Computed values

[DFT-r2SCAN] 2H-copper indium oxide, at a temperature of 300 K: lattice thermal conductivity = 31 W m-1 K-1, monoisotopic lattice thermal conductivity = 31 W m-1 K-1, κph with boundary scattering for 100 nm grains = 13 W m-1 K-1, lattice thermal diffusivity αL = 13 mm²/s, heat capacity at constant volume (Cv) = 2.44 MJ/(m³ K), heat-capacity-weighted anharmonic phonon linewidth as a percentage of frequency = 1.1
[DFT-r2SCAN] SrMgH4 (Cmc2_1): Froehlich coupling parameter of the electron polaron = 2.21, electron polaron binding energy = 216 meV, electron effective mass including polaronic renormalisation = 1.4 mₑ, Frohlich coupling strength for holes = 2.18, binding energy E_pol of a hole polaron = 212 meV, hole polaron effective mass = 1.4 mₑ